Simulation summary

[r²SCAN+rVV10] P21/c monoclinic phase of Hf0.5Zr0.5O2 with Lu dopants at 18.8% of cation sites and charge-neutralizing O vacancies at 4.69% of sites, zero stress, one Hf13Zr13Lu6O61 special quasirandom structure (SQS) (remark: the monoclinic phase is strongly distorted): monoclinic angle = 98.5 degrees, volume per cation site = 35.24 Å³